Simulation summary

According to GGA-PBEsol, gallium(III) nitride in R3m ((0001) plane strained biaxially by -0.8%) has a total energy per atom referenced to zero strain of 2.009 meV atom⁻¹ and an avg. in-plane stress (+ = tension) of -3.582 GPa.
At the HSE06 level, the Ni-Pt-Co compound NiPt2Co in P4/mmm shows a density of states N(E) averaged over approximately EF ± 0.4 eV of 0.419 states/eV per atom, a spin polarization near EF of -51.38 % and a highest spin moment of any atom of 2.414 μ_B.